DFT results

[DFT-r2SCAN] ZnS (No. 216), nitrogen on the sulfur site at the undissociated screw dislocation, Burgers vector 1/2⟨110⟩, line along ⟨110⟩, core structure: shuffle set, in the middle of a six-membered ring, one defect per 15.2 Å of line: distance from N to its nearest atom (in the bulk, charge -1) = 1.95 Å, Löwdin charge of N (in the bulk, charge -1) = -1.64 e